| formula | space group | case | method | result |
|---|---|---|---|---|
| Sr2OTe | P4/nmm | - | r2SCAN | computed band gap 1.24 eV |
| Zr2Li6O7 | C2/c, #15 | - | HSE06 | computed least direct gap 5.75 eV |
| Sn3Ti2O10 (1 0 0) | P21, #4 | - | r2SCAN | surface energy 1.22 J/m2 |
| Zr5Pt3 | P63/mcm | (10-12) surface | r2SCAN | surface energy 1.65 J/m2 |